Calculated properties

| formula | symmetry | system | functional | result |
|---|---|---|---|---|
| NbCu$_4$ | I4/m | - | PBEsol | volume 12.6 Å³/atom |
| (010) Sr$_2$Bi$_2$O$_2$Se$_3$ surface | C2/m | 8.1 Å film | HSE12 | calculated E$_g$ (direct) 2.598 eV |